{"formula": "CaLaRh2N2", "sg": "P-4m2, no. 115", "case": "(101) slab, terminated by Ca over RhN2", "xc": "r2SCAN", "electron work function [eV]": 2.7}